{"formula": "hcp Mg", "case": "at 2 GPa", "xc": "r²SCAN", "density of states N(E) averaged over approximately EF ± 0.2 eV [states/eV per atom]": 0.372, "temperature of fusion (T_fus) [K]": 1184, "expt.": "Mg (hcp, P63/mmc) at ambient pressure: melting point = 650 °C"}